First-principles data

Formula	Space group	Method	Field gradient Vzz (Rh) [×10²¹ V/m²]	Field gradient's asymmetry (Rh)
RhIrPt2	R3m	DFT (r2SCAN)	1.89	0.00